Simulation summary

With r²SCAN, we obtain for Re on W's site in WO3 [P21/c] a dNN(Re–O) at q = +1 of 1.73 Å and an off-centre displacement of the Re atom at charge +1 of 0.05 Å.

With HSE, we obtain for rhenium substituting for copper (Re_Cu) in cuprite (Cu2O) a dNN(Re–O) at q = +1 of 2.00 Å, an off-centre displacement of the Re atom at charge +1 of 0.00 Å, a dNN(Re–O) at q = 0 of 2.01 Å, an off-centre displacement of the Re atom at charge 0 of 0.00 Å, a dNN(Re–O) at q = -1 of 2.00 Å and an off-centre displacement of the Re atom at charge -1 of 0.21 Å.